First-principles data

According to DFT-r2SCAN, LiPtZn3 (P2_13) has an incompressibility of 96 GPa.